Relaxed structures from a DFT study of a Si vacancy near the interface of SiO2 on Si0.75Ge0.25(001) strained to Si

They can include metastable forms and reference structures, such as a clean host or a free molecule. Learned potentials proposed many of the starting structures, and made any amorphous part.

A periodic cell (Ge20H6O69Si112), relaxed in r2SCAN:
207
Lattice="10.8886 0 0 0 10.8886 0 0.5327 0.1803 30.2467" pbc="T T T"
O 2.803 8.206 0.183
O 8.317 2.715 0.283
Si 1.65 7.104 0.624
Si 1.289 1.285 0.743
Si 4.42 4.116 0.664
Si 3.934 9.322 0.653
Si 7.236 1.58 0.807
Si 7.461 7.36 0.808
Si 9.142 9.108 0.78
Si 9.432 3.783 0.876
Si 2.816 5.414 1.861
Si 2.836 0.042 2.008
Si 8.317 5.507 2.049
Si 0.087 8.204 2.005
Si 5.583 8.201 1.963
Si 5.688 2.8 2.126
Si 8.268 10.847 2.125
Si 10.917 2.594 2.206
Si 1.498 4.065 3.32
Si 4.213 6.774 3.279
Si 4.233 1.402 3.371
Si 9.688 6.815 3.43
Si 6.841 9.547 3.445
Si 1.466 9.555 3.373
Si 6.999 4.146 3.529
Si 9.582 1.277 3.55
Si 2.882 2.772 4.718
Si 2.874 8.163 4.661
Ge 0.133 5.394 4.77
Ge 5.543 5.532 4.844
Si 8.286 8.208 4.776
Si 8.284 2.67 4.909
Ge 0.104 10.832 4.857
Ge 5.513 10.892 4.855
Ge 1.481 1.436 6.131
Ge 1.576 6.789 6.11
Si 4.225 4.059 6.166
Si 9.631 4.079 6.2
Si 4.12 9.499 6.179
Si 9.636 9.468 6.242
Ge 6.901 7.003 6.313
Ge 6.974 1.21 6.38
Si 2.892 5.42 7.535
Si 8.281 5.475 7.54
Si 0.181 8.122 7.494
Si 2.785 10.904 7.496
Si 5.571 2.718 7.561
Si 10.995 2.745 7.558
Si 5.475 8.425 7.787
Si 8.357 10.608 7.875
Si 4.162 1.353 8.827
Si 9.665 6.846 8.843
Si 9.672 1.357 8.926
Si 1.514 4.071 8.871
Si 6.95 4.085 8.893
Si 4.173 6.84 8.908
Si 1.478 9.517 8.879
Si 8.351 8.498 9.918
Ge 5.496 10.607 9.948
Si 8.284 2.712 10.262
Si 2.913 2.755 10.262
Ge 10.98 5.408 10.257
Ge 5.597 5.488 10.257
Si 2.801 8.168 10.277
Ge 11.06 10.905 10.308
Ge 6.839 1.246 11.497
Ge 7.031 7.03 11.474
Si 9.627 9.509 11.588
Si 4.145 9.552 11.614
Ge 1.569 1.422 11.679
Si 4.255 4.093 11.652
Si 9.621 4.067 11.664
Ge 1.485 6.765 11.672
Si 5.567 8.255 12.918
Si 8.217 10.823 12.916
Si 5.549 2.714 13.039
Si 11.027 2.745 13.018
Si 2.925 5.425 13.042
Si 8.319 5.533 12.962
Si 10.925 8.11 12.973
Si 2.884 10.93 13.09
Si 9.587 1.302 14.187
Si 4.287 6.9 14.309
Si 1.429 9.451 14.257
Si 1.552 4.067 14.377
Si 6.978 4.157 14.358
Si 6.874 9.538 14.374
Si 4.2 1.431 14.517
Si 9.621 6.823 14.453
Si 10.885 10.762 15.525
Si 8.368 2.695 15.614
Si 2.82 8.178 15.64
Ge 11.081 5.434 15.763
Ge 5.768 5.722 15.767
Si 8.242 8.228 15.77
Si 3.016 2.977 15.913
Ge 5.587 10.925 15.863
O 1.034 0.902 16.269
Si 10.061 3.642 16.923
Si 4.204 4.612 17.035
Si 9.403 9.772 17.04
Si 7.298 1.201 17.086
Si 1.813 6.599 17.06
Si 3.958 9.627 17.056
Si 0.785 2.025 17.411
O 2.302 2.625 17.407
Ge 6.918 7.173 17.463
O 3.025 5.627 17.589
O 8.386 10.958 17.583
H 3.02 10.556 17.744
O 5.018 4.017 18.315
H 9.607 4.017 18.274
O 6.805 2.047 18.393
O 1.097 7.244 18.374
O 9.985 8.996 18.368
Si 5.325 8.569 18.588
O 11.177 1.252 18.745
Si 6.317 3.434 19.072
O 7.547 4.498 19.133
Si 10.63 7.703 19.117
O 9.585 6.45 19.153
Si 8.007 6.052 19.36
O 5.937 9.859 19.43
O 4.743 7.547 19.745
Si 10.912 1.272 20.337
O 5.842 3.128 20.57
O 11.054 8.166 20.607
O 9.326 1.219 20.723
O 0.673 2.634 20.881
Si 5.637 10.43 20.924
O 0.693 10.805 20.94
O 4.643 0.811 20.975
O 7.755 6.35 20.953
O 3.26 3 21.22
Si 4.717 2.365 21.434
Si 4.563 7.69 21.357
O 7.031 10.928 21.548
O 1.594 4.992 21.634
Si 10.926 9.459 21.57
O 3.043 7.288 21.729
Si 8.589 0.269 21.825
Si 1.786 3.372 21.782
O 4.932 9.223 21.756
O 9.34 9.723 21.805
O 5.53 6.7 22.183
Si 7.026 6.135 22.394
Si 2.329 6.098 22.559
O 6.987 4.575 22.854
O 5.219 2.543 22.966
O 0.763 9.18 22.976
O 8.742 0.934 23.283
O 1.53 2.837 23.283
O 3.465 5.271 23.364
O 7.722 6.983 23.591
O 1.325 6.72 23.655
Si 6.208 3.514 23.812
H 1.976 3.247 24.032
Si 0.658 8.099 24.169
O 10.017 7.791 24.51
O 7.217 2.572 24.65
Si 8.092 1.213 24.729
O 5.338 4.359 24.888
Si 3.925 5.131 24.898
Si 8.581 7.242 24.94
O 7.18 10.821 25.173
O 1.384 8.673 25.474
O 2.753 4.227 25.574
O 4.071 6.585 25.572
O 8.731 5.836 25.749
O 9.322 1.457 25.752
O 7.933 8.376 25.911
O 5.422 8.86 25.997
H 2.84 10.628 26.147
Si 6.875 9.578 26.18
O 0.758 2.706 26.403
Si 4.532 7.677 26.679
Si 2.134 9.456 26.672
Si 10.152 2.252 26.881
Si 2.029 3.588 26.872
O 9.353 3.63 27.223
Si 8.965 5.21 27.227
O 3.217 8.397 27.298
O 3.105 2.642 27.616
O 5.276 4.172 27.672
O 6.936 10.207 27.682
O 1.609 4.798 27.847
O 5.383 6.854 27.799
O 1.048 9.952 27.77
O 10.171 6.052 27.939
O 5.36 1.457 27.977
O 10.339 1.207 28.114
O 7.591 5.383 28.054
Si 4.567 2.834 28.275
Si 6.013 5.463 28.35
Si 6.143 0.253 28.745
Si 0.561 5.556 28.813
Si 11.021 10.787 28.81
O 1.366 6.758 29.535
O 9.916 9.783 29.456
H 7.732 7.281 29.62
O 5.092 10.207 29.552
O 7.181 0.978 29.744
O 4.455 3.113 29.869
O 10.886 4.495 29.886
O 5.776 5.37 29.959
O 1.013 0.368 30.077
H 2.36 2.462 30.059

A periodic cell (Ge20H6O69Si112, charge +1, net moment 1 μB), relaxed in r2SCAN:
207
Lattice="10.8886 0 0 0 10.8886 0 0.5327 0.1803 30.2467" pbc="T T T"
O 2.82 8.201 0.16
O 8.334 2.714 0.254
Si 4.413 4.122 0.628
Si 1.661 7.104 0.588
Si 3.942 9.326 0.622
Si 1.286 1.286 0.703
Si 9.149 9.112 0.746
Si 7.255 1.57 0.757
Si 9.453 3.784 0.83
Si 7.461 7.385 0.759
Si 2.821 5.42 1.842
Si 5.587 8.212 1.941
Si 2.832 0.047 1.965
Si 8.333 5.53 1.965
Si 0.104 8.207 1.967
Si 5.69 2.777 2.051
Si 8.295 10.858 2.099
Si 0.054 2.613 2.177
Si 4.217 1.415 3.318
Si 1.511 4.074 3.313
Si 4.208 6.782 3.252
Si 1.479 9.562 3.337
Si 7.007 4.159 3.392
Si 9.71 6.808 3.377
Si 6.853 9.561 3.409
Si 9.619 1.288 3.518
Si 2.882 2.766 4.718
Ge 5.539 5.453 4.734
Si 2.879 8.18 4.652
Si 8.302 8.192 4.707
Ge 5.505 0.036 4.791
Si 8.32 2.771 4.784
Ge 0.153 5.409 4.765
Ge 0.132 10.827 4.833
Ge 1.558 6.822 6.129
Ge 6.946 6.845 6.134
Si 4.149 9.521 6.142
Ge 1.521 1.397 6.151
Ge 6.918 1.434 6.172
Si 4.202 4.091 6.154
Si 9.685 4.059 6.189
Si 9.617 9.483 6.177
Si 8.299 5.442 7.527
Si 5.551 8.198 7.528
Si 11.01 8.162 7.527
Si 8.305 10.899 7.535
Si 11.018 2.71 7.584
Si 5.556 2.785 7.572
Si 2.898 5.457 7.564
Si 2.828 10.873 7.554
Si 9.701 6.762 8.838
Si 6.883 9.598 8.835
Si 9.626 1.348 8.942
Si 4.179 1.396 8.857
Si 1.532 4.066 8.883
Si 6.97 4.112 8.926
Si 4.238 6.854 8.936
Si 1.456 9.502 8.911
Si 2.889 2.74 10.309
Si 8.301 2.746 10.306
Ge 11.003 5.412 10.301
Ge 5.74 5.604 10.325
Si 2.85 8.201 10.288
Ge 10.832 10.695 10.324
Ge 5.531 10.913 10.296
Si 9.277 9.145 11.633
Ge 1.465 1.298 11.66
Ge 6.893 1.42 11.721
Si 4.296 4.138 11.679
Si 9.656 4.06 11.72
Ge 1.522 6.792 11.693
Ge 7.296 7.145 11.691
Si 4.163 9.567 11.696
Si 11.037 2.694 13.045
Si 10.879 8.056 13.007
Si 5.603 8.271 12.998
Si 8.176 10.757 12.979
Si 2.934 5.428 13.069
Si 8.371 5.474 13.101
Si 2.838 10.9 13.133
Si 5.537 2.801 13.164
Si 9.607 1.234 14.209
Si 1.389 9.416 14.282
Si 1.565 4.042 14.396
Si 4.312 6.874 14.35
Si 6.98 4.159 14.483
Si 6.848 9.546 14.491
Si 4.171 1.428 14.551
Si 9.665 6.774 14.56
Si 8.372 2.627 15.644
Si 10.893 10.732 15.585
Si 2.805 8.141 15.651
Ge 11.107 5.371 15.837
Si 8.265 8.215 15.826
Si 3.025 2.975 15.947
Ge 5.787 5.742 15.855
Ge 5.538 10.937 15.938
O 1.073 0.88 16.273
Si 10.066 3.571 16.96
Si 7.29 1.176 17.143
Si 4.217 4.603 17.09
Si 1.825 6.568 17.112
Si 3.913 9.599 17.085
Si 9.412 9.76 17.107
Si 0.811 1.979 17.44
O 2.312 2.615 17.435
Ge 6.936 7.188 17.525
O 8.362 10.92 17.631
O 3.044 5.616 17.651
H 2.958 10.495 17.793
H 9.582 3.94 18.301
O 6.831 2.042 18.441
O 5.028 3.987 18.355
O 1.108 7.247 18.402
O 9.988 8.984 18.431
Si 5.312 8.567 18.61
O 11.215 1.177 18.755
Si 6.333 3.424 19.121
O 7.556 4.497 19.16
O 9.607 6.427 19.177
Si 10.644 7.688 19.168
Si 8.027 6.044 19.399
O 5.898 9.873 19.432
O 4.736 7.537 19.754
Si 10.938 1.234 20.349
O 5.86 3.117 20.614
O 9.348 1.18 20.71
O 11.066 8.145 20.656
O 0.69 2.616 20.856
Si 5.638 10.419 20.947
O 4.654 0.804 21.023
O 7.774 6.353 20.982
O 0.723 10.783 20.978
O 3.27 2.993 21.229
Si 4.559 7.675 21.368
Si 4.722 2.36 21.473
O 7.054 10.887 21.538
O 1.593 4.98 21.621
Si 10.953 9.444 21.619
O 3.036 7.28 21.731
Si 8.605 0.256 21.831
Si 1.787 3.36 21.773
O 4.941 9.203 21.77
O 9.371 9.718 21.862
O 5.524 6.67 22.175
Si 7.023 6.124 22.412
Si 2.329 6.079 22.554
O 7.004 4.563 22.863
O 5.215 2.547 23.004
O 0.801 9.162 23.018
O 8.732 0.975 23.264
O 1.515 2.823 23.27
O 3.476 5.253 23.343
O 7.689 6.985 23.61
O 1.337 6.688 23.667
Si 6.217 3.518 23.834
H 1.969 3.223 24.019
Si 0.663 8.059 24.188
O 10.012 7.753 24.478
Si 8.094 1.216 24.721
O 7.216 2.576 24.682
O 5.357 4.389 24.895
Si 3.927 5.13 24.88
Si 8.579 7.231 24.94
O 7.191 10.81 25.142
O 2.764 4.205 25.542
O 1.351 8.604 25.527
O 4.038 6.586 25.56
O 9.327 1.441 25.745
O 8.722 5.823 25.748
O 7.959 8.376 25.914
O 5.439 8.842 25.946
Si 6.885 9.568 26.146
H 2.809 10.605 26.07
O 0.76 2.702 26.383
Si 4.541 7.677 26.648
Si 2.139 9.443 26.661
Si 2.036 3.579 26.839
Si 10.157 2.246 26.864
O 9.357 3.619 27.218
Si 8.966 5.197 27.22
O 3.252 8.42 27.292
O 3.108 2.631 27.589
O 6.928 10.198 27.648
O 5.279 4.172 27.656
O 1.629 4.803 27.806
O 5.401 6.854 27.762
O 1.091 9.966 27.785
O 10.175 6.041 27.931
O 5.373 1.466 27.972
O 10.351 1.207 28.104
O 7.601 5.37 28.064
Si 4.565 2.836 28.25
Si 6.018 5.464 28.324
Si 6.157 0.25 28.712
Si 0.58 5.547 28.776
Si 11.023 10.785 28.795
O 9.914 9.768 29.42
O 1.379 6.752 29.508
O 5.106 10.214 29.536
H 7.709 7.328 29.573
O 7.223 0.947 29.704
O 4.425 3.127 29.844
O 10.93 4.472 29.853
O 5.764 5.385 29.936
H 2.346 2.425 29.977
O 0.962 0.356 30.107

A periodic cell (Ge20H6O69Si112, charge +2), relaxed in r2SCAN:
207
Lattice="10.8886 0 0 0 10.8886 0 0.5327 0.1803 30.2467" pbc="T T T"
O 2.844 8.188 0.161
O 8.358 2.693 0.265
Si 4.441 4.11 0.616
Si 1.694 7.088 0.591
Si 3.965 9.312 0.613
Si 1.302 1.273 0.703
Si 7.486 7.375 0.742
Si 9.174 9.105 0.739
Si 7.278 1.551 0.765
Si 9.472 3.761 0.84
Si 2.863 5.407 1.855
Si 5.617 8.201 1.924
Si 2.855 0.033 1.961
Si 8.348 5.519 1.957
Si 0.124 8.193 1.951
Si 5.712 2.768 2.051
Si 8.325 10.843 2.115
Si 0.081 2.584 2.201
Si 4.237 1.406 3.311
Si 1.532 4.068 3.312
Si 4.269 6.773 3.263
Si 1.497 9.536 3.323
Si 7.038 4.148 3.393
Si 9.726 6.802 3.356
Si 6.864 9.547 3.401
Si 9.629 1.276 3.553
Si 2.925 8.182 4.623
Si 2.906 2.76 4.705
Ge 0.157 5.408 4.74
Si 8.305 8.166 4.685
Ge 5.531 0.031 4.778
Si 8.334 2.783 4.812
Ge 5.604 5.438 4.774
Ge 0.18 10.788 4.855
Ge 1.548 1.393 6.142
Ge 1.565 6.823 6.091
Si 4.179 9.505 6.123
Ge 6.933 1.431 6.171
Si 4.213 4.093 6.151
Si 9.707 4.104 6.218
Ge 7.035 6.847 6.216
Si 9.544 9.483 6.177
Si 0.242 8.302 7.376
Si 0.144 2.708 7.543
Si 5.578 2.798 7.545
Si 2.879 5.453 7.534
Si 5.548 8.188 7.519
Si 2.879 10.883 7.515
Si 8.284 10.912 7.551
Si 8.431 5.481 7.656
Si 4.199 1.415 8.848
Si 9.639 1.382 8.913
Si 1.479 4.1 8.854
Si 6.987 4.119 8.922
Si 4.205 6.834 8.901
Si 1.494 9.543 8.899
Si 6.92 9.525 8.865
Ge 10.822 5.475 10.101
Si 8.252 8.159 10.243
Si 8.284 2.733 10.298
Si 2.856 2.756 10.275
Ge 5.556 5.436 10.287
Si 2.837 8.187 10.263
Ge 5.509 10.916 10.282
Ge 10.986 10.871 10.287
Ge 1.413 6.789 11.579
Si 9.607 9.455 11.618
Ge 1.524 1.375 11.67
Ge 6.873 1.413 11.703
Si 4.198 4.07 11.684
Si 9.622 4.097 11.66
Ge 6.963 6.807 11.694
Si 4.146 9.562 11.668
Si 11.035 2.747 13.013
Si 2.85 5.432 13.015
Si 10.916 8.093 13.003
Si 5.538 8.249 12.993
Si 8.202 10.813 12.97
Si 8.318 5.422 13.105
Si 2.843 10.903 13.128
Si 5.514 2.784 13.161
Si 9.595 1.302 14.211
Si 4.233 6.878 14.337
Si 1.409 9.423 14.3
Si 1.537 4.064 14.394
Si 6.876 9.519 14.426
Si 6.953 4.129 14.504
Si 9.63 6.794 14.5
Si 4.17 1.411 14.551
Si 10.881 10.759 15.558
Si 8.36 2.643 15.684
Si 2.792 8.154 15.687
Ge 11.072 5.403 15.817
Ge 5.743 5.745 15.823
Si 8.254 8.205 15.807
Si 3.013 2.97 15.936
Ge 5.564 10.91 15.901
O 1.057 0.892 16.268
Si 10.063 3.603 16.974
Si 7.285 1.161 17.148
Si 4.197 4.598 17.08
Si 1.8 6.569 17.119
Si 3.938 9.604 17.088
Si 9.406 9.755 17.087
Si 0.797 1.99 17.439
O 2.302 2.619 17.423
Ge 6.919 7.179 17.503
O 3.013 5.598 17.633
O 8.357 10.903 17.628
H 2.998 10.545 17.755
O 5.018 3.978 18.332
H 9.612 3.972 18.325
O 6.794 2.016 18.438
O 1.097 7.222 18.423
O 10.003 8.976 18.393
Si 5.32 8.569 18.62
O 11.192 1.186 18.745
Si 6.314 3.411 19.112
O 7.543 4.479 19.127
O 9.58 6.432 19.156
Si 10.628 7.683 19.167
Si 8.009 6.024 19.388
O 5.918 9.869 19.436
O 4.75 7.528 19.753
Si 10.929 1.235 20.346
O 5.841 3.126 20.607
O 9.34 1.18 20.707
O 11.036 8.147 20.653
O 0.688 2.614 20.847
O 4.658 0.801 21.009
O 7.758 6.326 20.968
Si 5.643 10.416 20.951
O 0.717 10.779 20.959
O 3.264 2.981 21.247
Si 4.564 7.668 21.371
Si 4.718 2.352 21.476
O 7.054 10.884 21.549
O 1.59 4.976 21.619
Si 10.95 9.448 21.619
O 3.041 7.269 21.72
Si 8.604 0.262 21.839
Si 1.778 3.356 21.778
O 4.939 9.199 21.765
O 9.373 9.727 21.88
O 5.53 6.669 22.182
Si 7.024 6.107 22.412
Si 2.332 6.073 22.55
O 7.003 4.547 22.861
O 5.229 2.526 23.003
O 0.818 9.161 23.004
O 8.73 0.994 23.264
O 1.488 2.825 23.273
O 3.479 5.243 23.339
O 7.707 6.961 23.605
O 1.348 6.688 23.667
Si 6.221 3.503 23.837
H 1.945 3.219 24.022
Si 0.676 8.062 24.18
O 10.022 7.763 24.463
Si 8.103 1.216 24.728
O 7.218 2.571 24.701
O 5.356 4.375 24.894
Si 3.933 5.126 24.875
Si 8.598 7.22 24.931
O 7.211 10.802 25.148
O 2.768 4.211 25.549
O 4.06 6.584 25.549
O 1.358 8.609 25.522
O 9.343 1.437 25.745
O 8.765 5.819 25.749
O 7.968 8.357 25.91
O 5.452 8.843 25.956
Si 6.904 9.556 26.145
H 2.83 10.601 26.074
O 0.781 2.687 26.391
Si 4.554 7.67 26.644
Si 2.155 9.437 26.655
Si 2.061 3.56 26.841
Si 10.174 2.239 26.862
O 9.378 3.611 27.226
Si 8.993 5.191 27.22
O 3.26 8.407 27.289
O 3.143 2.61 27.578
O 5.311 4.16 27.657
O 6.96 10.18 27.654
O 1.66 4.765 27.837
O 5.411 6.844 27.762
O 1.112 9.959 27.789
O 5.416 1.458 27.98
O 10.204 6.019 27.952
O 10.364 1.201 28.108
O 7.626 5.377 28.062
Si 4.596 2.823 28.242
Si 6.041 5.46 28.316
Si 6.188 0.232 28.711
Si 0.609 5.519 28.79
Si 11.041 10.78 28.787
O 9.93 9.765 29.42
O 1.411 6.722 29.525
O 5.126 10.203 29.533
H 7.736 7.322 29.556
O 7.248 0.912 29.727
O 4.448 3.115 29.841
O 10.963 4.452 29.883
O 5.79 5.378 29.934
H 2.37 2.424 29.993
O 0.974 0.349 30.11

A periodic cell (Ge20H6O69Si112, charge +2), relaxed in r2SCAN:
207
Lattice="10.8886 0 0 0 10.8886 0 0.5327 0.1803 30.2467" pbc="T T T"
O 8.319 2.723 0.25
O 2.804 8.207 0.158
Si 4.399 4.127 0.619
Si 1.644 7.111 0.578
Si 3.917 9.334 0.617
Si 1.265 1.286 0.701
Si 7.238 1.583 0.748
Si 7.445 7.38 0.735
Si 9.133 9.112 0.719
Si 9.44 3.789 0.824
Si 2.8 5.423 1.832
Si 5.574 8.213 1.914
Si 2.8 0.051 1.981
Si 8.315 5.535 1.959
Si 0.08 8.213 1.952
Si 5.673 2.795 2.059
Si 8.279 10.856 2.074
Si 10.923 2.615 2.177
Si 4.194 6.796 3.231
Si 4.206 1.418 3.313
Si 1.496 4.077 3.304
Si 1.436 9.56 3.346
Si 7.003 4.165 3.406
Si 9.701 6.81 3.36
Si 6.841 9.556 3.378
Si 9.59 1.28 3.506
Si 2.849 8.168 4.632
Si 2.865 2.769 4.702
Ge 0.134 5.412 4.746
Ge 5.503 5.474 4.735
Si 8.296 8.202 4.677
Ge 5.507 0.029 4.759
Si 8.312 2.756 4.786
Ge 10.968 10.842 4.862
Ge 1.511 1.399 6.142
Si 4.191 4.087 6.144
Ge 1.536 6.829 6.113
Ge 6.994 6.851 6.139
Si 4.142 9.531 6.11
Ge 6.914 1.375 6.191
Si 9.669 4.055 6.172
Si 9.572 9.447 6.218
Si 5.453 8.109 7.421
Si 5.551 2.771 7.535
Si 8.312 5.418 7.522
Si 2.873 5.45 7.523
Si 0.133 8.154 7.522
Si 2.836 10.877 7.522
Si 11.009 2.717 7.551
Si 8.286 10.883 7.574
Si 4.222 1.353 8.828
Si 9.633 1.358 8.935
Si 1.524 4.061 8.875
Si 6.957 4.077 8.895
Si 4.212 6.83 8.932
Si 9.647 6.811 8.851
Si 1.486 9.515 8.882
Si 8.324 8.177 10.226
Ge 5.634 10.84 10.158
Si 2.913 2.725 10.28
Si 8.308 2.751 10.295
Ge 5.59 5.435 10.285
Ge 11.018 5.41 10.288
Si 2.857 8.209 10.272
Ge 11.019 10.867 10.293
Si 9.604 9.504 11.635
Si 4.228 9.563 11.627
Ge 1.551 1.378 11.675
Ge 6.907 1.383 11.663
Si 4.235 4.069 11.686
Si 9.664 4.07 11.7
Ge 1.528 6.799 11.673
Ge 6.973 6.86 11.671
Si 11.055 2.725 13.048
Si 10.948 8.106 13.003
Si 5.567 8.244 13.002
Si 8.233 10.829 12.993
Si 5.545 2.772 13.144
Si 2.927 5.432 13.07
Si 8.356 5.448 13.086
Si 2.905 10.919 13.101
Si 9.615 1.303 14.245
Si 1.453 9.446 14.287
Si 1.566 4.063 14.405
Si 4.278 6.889 14.372
Si 6.891 9.534 14.433
Si 6.985 4.146 14.485
Si 9.653 6.817 14.499
Si 4.203 1.423 14.553
Si 10.919 10.762 15.567
Si 8.389 2.671 15.691
Si 2.817 8.17 15.691
Ge 11.102 5.418 15.811
Ge 5.784 5.747 15.837
Si 8.269 8.22 15.813
Ge 5.59 10.923 15.908
Si 3.032 2.977 15.95
O 1.072 0.916 16.278
Si 10.084 3.632 16.983
Si 7.312 1.18 17.149
Si 4.221 4.607 17.087
Si 1.823 6.59 17.121
Si 3.958 9.628 17.091
Si 9.435 9.761 17.091
O 2.323 2.629 17.44
Si 0.812 2.011 17.452
Ge 6.945 7.186 17.517
O 3.038 5.616 17.628
O 8.397 10.929 17.618
H 3.018 10.564 17.765
O 5.039 3.992 18.343
H 9.637 4.018 18.33
O 6.823 2.032 18.441
O 1.112 7.228 18.429
O 10.014 8.98 18.403
Si 5.332 8.581 18.623
O 11.191 1.202 18.75
Si 6.336 3.422 19.121
O 7.562 4.492 19.149
O 9.599 6.441 19.183
Si 10.646 7.692 19.178
Si 8.026 6.039 19.404
O 5.929 9.88 19.442
O 4.743 7.547 19.751
Si 10.925 1.257 20.351
O 5.857 3.124 20.611
O 9.337 1.205 20.718
O 11.057 8.165 20.66
O 0.684 2.638 20.842
O 4.646 0.814 21.007
O 7.757 6.352 20.979
Si 5.639 10.434 20.953
O 0.712 10.803 20.97
O 3.265 3.009 21.215
Si 4.554 7.687 21.369
Si 4.712 2.368 21.467
O 1.587 4.997 21.612
Si 10.943 9.468 21.621
O 7.044 10.916 21.555
O 3.029 7.295 21.72
Si 8.597 0.277 21.841
Si 1.783 3.378 21.764
O 4.937 9.215 21.765
O 9.36 9.737 21.856
O 5.514 6.681 22.176
Si 7.01 6.13 22.415
Si 2.318 6.097 22.547
O 6.99 4.569 22.863
O 5.2 2.555 23
O 0.789 9.188 23.02
O 8.731 0.985 23.278
O 1.509 2.835 23.258
O 3.462 5.27 23.342
O 7.677 6.992 23.61
O 1.323 6.709 23.655
Si 6.201 3.525 23.833
H 1.966 3.226 24.01
Si 0.649 8.077 24.184
O 9.998 7.772 24.472
Si 8.077 1.226 24.728
O 7.198 2.583 24.683
O 5.34 4.397 24.894
Si 3.911 5.139 24.878
Si 8.567 7.245 24.938
O 7.172 10.821 25.148
O 2.751 4.209 25.539
O 1.334 8.613 25.529
O 4.019 6.591 25.568
O 8.716 5.838 25.749
O 9.3 1.448 25.763
O 7.945 8.385 25.918
O 5.423 8.848 25.943
Si 6.867 9.575 26.145
H 2.798 10.619 26.054
O 0.738 2.711 26.375
Si 4.522 7.688 26.646
Si 2.128 9.459 26.65
Si 2.012 3.591 26.831
Si 10.139 2.26 26.867
O 9.345 3.635 27.229
Si 8.944 5.21 27.219
O 3.237 8.439 27.292
O 3.073 2.646 27.603
O 5.245 4.187 27.657
O 6.898 10.202 27.654
O 1.596 4.819 27.792
O 5.376 6.87 27.772
O 1.088 9.991 27.782
O 5.345 1.478 27.961
O 10.139 6.057 27.954
O 10.341 1.229 28.116
O 7.574 5.377 28.057
Si 4.536 2.847 28.244
Si 5.993 5.477 28.318
Si 6.127 0.266 28.703
Si 0.557 5.558 28.771
Si 11.012 10.799 28.785
O 9.901 9.772 29.402
O 1.361 6.761 29.505
O 5.072 10.246 29.546
H 7.699 7.313 29.552
O 7.186 0.97 29.704
O 4.412 3.126 29.847
O 10.928 4.485 29.865
O 5.747 5.393 29.937
H 2.33 2.43 29.984
O 0.937 0.354 30.118
